According to transition-state theory on HSE06-D3(BJ)//r2SCAN+rVV10, the reaction NH2* + pyrrole → NC4H4* + NH3 on non-crystalline Si3N4 with 4.3 surface NH2 and 4.3 surface NH per square nanometer (cell footprint 1.16 nm², gas pressure set to 10 Pa) (remark: r2SCAN+rVV10 missed its lab check on sticking probabilities; its edge-sharing tetrahedra may be unusually reactive; one patch of a glass that a learned potential made; the slab has a lower form; with estimated vibrations) has a base-10 logarithm of the per-site net rate in s⁻¹ at 150 °C, assuming no competing reactions of -11.1, a base-10 logarithm of the per-site net rate in s⁻¹ at 250 °C, assuming no competing reactions of -9.0, a base-10 logarithm of the per-site net rate in s⁻¹ at 350 °C, assuming no competing reactions of -7.6 and a base-10 logarithm of the per-site net rate in s⁻¹ at 450 °C, assuming no competing reactions of -6.6.

At the transition-state theory on rev-vdW-DF2//r2SCAN+rVV10 level, the reaction HfCp(NMe2)3 → Hf(C5H5)(NMe2)2* + NMe2* (HfCp(NMe2)3 = (cyclopentadienyl)tris(dimethylamido)hafnium) at a full inhibitor layer of butyl(dimethylamino)dimethylsilane (bound by SiMe2(nBu)(NMe2) → SiC8H20N* + ½ H2; 2.0 per nm²) on clean (110) facet of W (cell footprint 1.48 nm², gas pressure set to 10 Pa) (remark: not checked against measurements; from a constrained structure, not a true saddle; the final products' energy is unknown; with estimated vibrations) shows a base-10 logarithm of the per-site net rate in s⁻¹ at 150 °C, assuming no competing reactions of -50.6, a base-10 logarithm of the per-site net rate in s⁻¹ at 250 °C, assuming no competing reactions of -42.3 and a base-10 logarithm of the per-site net rate in s⁻¹ at 350 °C, assuming no competing reactions of -36.6.

At the transition-state theory on optB88-vdW//r2SCAN+rVV10 level, the reaction [C5H7O2]* + Mo(NtBu)2(NMe2)2 → NMe2* + [C5H7O2]Mo(NtBu)2(NMe2) (Mo(NtBu)2(NMe2)2 = bis(tert-butylimido)bis(dimethylamido)molybdenum) at a full inhibitor layer of acetylacetone (enol) (bound by Hacac + OH* → C5H7O2* + H2O; 3.6 per nm²) on amorphous Al2O3 with 7.2 OH per nm² (1.11 nm² cell, gas at 10 Pa) (remark: not checked against measurements; a lower path may exist; crowded by its periodic images; from a constrained structure, not a true saddle; one patch of a glass that a learned potential made; the final products' energy is unknown; the slab has a lower form; with estimated vibrations) shows a base-10 logarithm of the per-site net rate in s⁻¹ at 150 °C, assuming no competing reactions of -67.0, a base-10 logarithm of the per-site net rate in s⁻¹ at 250 °C, assuming no competing reactions of -55.3 and a base-10 logarithm of the per-site net rate in s⁻¹ at 350 °C, assuming no competing reactions of -47.4.

According to transition-state theory on HSE06-D3(BJ)//r2SCAN+rVV10, the reaction Mo(CO)6 → Mo(CO)5* + CO at a full inhibitor layer of pivalic acid (bound by tBuCOOH + OH* → C5H9O2* + H2O; 2.8 per nm²) on amorphous SiO2 surface bearing 4.1 OH groups per nm² (cell footprint 1.45 nm², gas pressure set to 10 Pa) (remark: not checked against measurements; one patch of a glass that a learned potential made; the slab has a lower form; with estimated vibrations) has a base-10 logarithm of the per-site net rate in s⁻¹ at 150 °C, assuming no competing reactions of -19.5, a base-10 logarithm of the per-site net rate in s⁻¹ at 250 °C, assuming no competing reactions of -15.8 and a base-10 logarithm of the per-site net rate in s⁻¹ at 350 °C, assuming no competing reactions of -13.3.